compound & symmetry & method & maximum magnetic moment on an individual atom [μB] & saturation magnetisation μ_0M_s [T] & energy of the lowest non-ferromagnetic order relative to the ferromagnetic state [meV per magnetic atom] \\
\hline
RbCrF4 & Pbcm & r2SCAN+U & 2.36 & 0.00 & -11 \\